Computed values

Compound  System  Method  Remark  Result
the reaction CH3CHCH2* → CH3CHCH* + H* on Rh(211)  -  r2SCAN+rVV10//rev-vdW-DF2  the same calculation in rev-vdW-DF2 missed its lab check; the slab's lower magnetic state isn't used  energy barrier for the surface reaction from the adsorbed initial state 0.47 eV; E_a,app (from the gas-phase reactant) -1.49 eV
AlF_ads → Al_ads + F_ads on the (111) surface of molybdenum  -  RPBE//rev-vdW-DF2  -  energy barrier for the surface reaction from the adsorbed initial state 0.31 eV; E_a,app (from the gas-phase reactant) -2.41 eV
Al(CH3)3Br(ads) → Al(CH3)2Br(ads) + CH3(ads) on W(110)  -  rev-vdW-DF2  this method missed its lab check; a bond is so stretched that an adsorbate may be little more than its pieces; a reactant or product has no intact minimum  energy barrier for the surface reaction from the adsorbed initial state 0.03 eV
reaction Ru(C2H5)Cp(CO)2* → RuCp(CO)2* + C2H5* on Ru(0001) precovered with 3.1 C2H5 per nm²  lateral cell area: 1.59 nm²  optB88-vdW//rev-vdW-DF2  the same calculation in rev-vdW-DF2 missed its lab check on clean surfaces' barriers; the barrier may be too high, as the path starts above the reactants' lowest state  energy barrier for the surface reaction from the adsorbed initial state 0.72 eV; E_a,app (from the gas-phase reactant) -2.03 eV; ΔE_a,app (covered − clean), with gas-phase reference states 0.12 eV